DFT results

formula, system, theory, angle subtended at Pt by C and N [°], MeCp-Pt-N angle [degrees]
gaseous Pt(MeCp)Me2(NH2)⁺, "doublet, cation of: amidodimethyl(methylcyclopentadienyl)platinum", ωB97X-D3(BJ), 89, 134